First-principles data

Within DFT (r2SCAN), CaZn₂ intermetallic (P6₃/mmc) is found to have a vibrational free energy F_vib at T = 50 K of 24 meV per atom, a vibrational free energy F_vib at T = 100 K of 19 meV per atom, a vibrational free energy F_vib at T = 200 K of -4 meV per atom, a vibrational free energy F_vib at T = 298 K of -39 meV per atom, a vibrational free energy F_vib at T = 600 K of -188 meV per atom and a vibrational free energy F_vib at T = 1000 K of -447 meV per atom.
BiSb₃Te₆ (Cm) was studied in r2SCAN+rVV10, where its vibrational free energy F_vib at T = 50 K equals 14 meV per atom, its vibrational free energy F_vib at T = 100 K equals 5 meV per atom, its vibrational free energy F_vib at T = 200 K equals -28 meV per atom, its vibrational free energy F_vib at T = 298 K equals -74 meV per atom, its vibrational free energy F_vib at T = 600 K equals -258 meV per atom and its vibrational free energy F_vib at T = 1000 K equals -563 meV per atom.